1. an isolated pair of neutral Sn and Hg atoms, lowest electronic state found, spin-unrestricted: scalar-relativistic r2SCAN Nα − Nβ at R = 0.4 Å 2, Nα − Nβ at R = 0.45 Å 0.00, Nα − Nβ at R = 0.5 Å 0.00, Nα − Nβ at R = 0.6 Å 2, Nα − Nβ at R = 0.7 Å 0.00, Nα − Nβ at R = 0.8 Å 0.00
2. an isolated pair of neutral Co and As atoms, lowest electronic state found, spin-unrestricted: scalar-relativistic r2SCAN Nα − Nβ at R = 1.3 Å 0.00, Nα − Nβ at R = 1.4 Å 0.00, Nα − Nβ at R = 1.5 Å 0.00, Nα − Nβ at R = 1.6 Å 2, Nα − Nβ at R = 2 Å 4
3. Y–Sb pair (neutral atoms, isolated), different orbitals for different spins, lowest state found: scalar-relativistic MP2 (remark: unlike r2SCAN's) Nα − Nβ at R = 0.4 Å 2, Nα − Nβ at R = 0.45 Å 2, Nα − Nβ at R = 1.5 Å 0.00
4. an isolated pair of neutral Zn and W atoms, lowest electronic state found, spin-unrestricted: scalar-relativistic LDA (remark: unlike r2SCAN's) Nα − Nβ at R = 1.3 Å 2
5. Ca–Re pair (neutral atoms, isolated), different orbitals for different spins, lowest state found: scalar-relativistic r2SCAN (remark: spin-contaminated, so the true ground state's may differ) Nα − Nβ at R = 2.2 Å 3, Nα − Nβ at R = 2.4 Å 3
6. an isolated pair of neutral Sc and Cs atoms, lowest electronic state found, spin-unrestricted: scalar-relativistic r2SCAN Nα − Nβ at R = 0.7 Å 2, Nα − Nβ at R = 0.8 Å 2, Nα − Nβ at R = 0.9 Å 2, Nα − Nβ at R = 1 Å 4, Nα − Nβ at R = 1.1 Å 4, Nα − Nβ at R = 1.2 Å 4
7. Sc–Ba pair (neutral atoms, isolated), different orbitals for different spins, lowest state found: scalar-relativistic ωB97M-V (remark: unlike r2SCAN's) Nα − Nβ at R = 0.4 Å 3, Nα − Nβ at R = 0.45 Å 1, Nα − Nβ at R = 1.4 Å 3, Nα − Nβ at R = 2 Å 1, Nα − Nβ at R = 2.2 Å 1, Nα − Nβ at R = 2.4 Å 1
8. Cd–Tl pair (neutral atoms, isolated), different orbitals for different spins, lowest state found: scalar-relativistic r2SCAN Nα − Nβ at R = 1.5 Å 3, Nα − Nβ at R = 1.6 Å 1, Nα − Nβ at R = 1.8 Å 1, Nα − Nβ at R = 2 Å 1, Nα − Nβ at R = 2.2 Å 1, Nα − Nβ at R = 2.4 Å 1